Computed values

PBE0 predicts that HfSnS2Se2 [P3m1, No. 156] (-3.6% biaxial strain in (0001), no Poisson relaxation) has a calculated Eg^dir of 2.441 eV.